Calculations on lead bismuth oxide (PbBi6O12) (space group No. 2) with DFT-r2SCAN yield a lattice thermal conductivity along a at 300 K by the Boltzmann equation in r2SCAN of 1.36 W/(m K), a lattice thermal conductivity along b at 300 K by the Boltzmann equation in r2SCAN of 1.32 W/(m K), a lattice thermal conductivity along c at 300 K by the Boltzmann equation in r2SCAN of 0.94 W/(m K), a free path beyond which half of the heat is carried at 300 K by the Boltzmann equation in r2SCAN of 15.1 nm, a mean lattice thermal conductivity with one isotope of each element at 300 K by the Boltzmann equation in r2SCAN of 1.21 W/(m K) and a share of the heat-carrying phonons' scattering that is by four-phonon collisions at 300 K by the Boltzmann equation in r2SCAN of 13.2 %.

Calculations on potassium dysprosium telluride (KDyTe2) (space group No. 166) with r²SCAN+rVV10 yield a lattice thermal conductivity along a at 300 K by the Boltzmann equation in r2SCAN of 3.65 W/(m K), a lattice thermal conductivity along b at 300 K by the Boltzmann equation in r2SCAN of 3.65 W/(m K), a lattice thermal conductivity along c at 300 K by the Boltzmann equation in r2SCAN of 1.98 W/(m K), a free path beyond which half of the heat is carried at 300 K by the Boltzmann equation in r2SCAN of 18.7 nm, a mean lattice thermal conductivity with one isotope of each element at 300 K by the Boltzmann equation in r2SCAN of 3.15 W/(m K) and a share of the heat-carrying phonons' scattering that is by four-phonon collisions at 300 K by the Boltzmann equation in r2SCAN of 12.0 %.

Calculations on mercury zinc antimonide (HgZn2Sb3) (space group No. 14) with DFT-r2SCAN (remark: without scattering by electrons) yield a lattice thermal conductivity along a at 300 K by the Boltzmann equation in r2SCAN of 0.52 W/(m K), a lattice thermal conductivity along b at 300 K by the Boltzmann equation in r2SCAN of 0.64 W/(m K), a lattice thermal conductivity along c at 300 K by the Boltzmann equation in r2SCAN of 1.04 W/(m K), a mean lattice thermal conductivity with one isotope of each element at 300 K by the Boltzmann equation in r2SCAN of 0.74 W/(m K) and a lattice thermal conductivity in its best direction at 300 K by the Boltzmann equation in r2SCAN of 1.04 W/(m K).

Calculations on CdZnSbAs (space group P21/c) with DFT-r2SCAN (remark: without scattering by electrons) yield a lattice thermal conductivity along a at 300 K by the Boltzmann equation in r2SCAN of 1.44 W/(m K), a lattice thermal conductivity along b at 300 K by the Boltzmann equation in r2SCAN of 1.02 W/(m K), a lattice thermal conductivity along c at 300 K by the Boltzmann equation in r2SCAN of 1.40 W/(m K), a mean lattice thermal conductivity with one isotope of each element at 300 K by the Boltzmann equation in r2SCAN of 1.29 W/(m K) and a lattice thermal conductivity in its best direction at 300 K by the Boltzmann equation in r2SCAN of 1.46 W/(m K).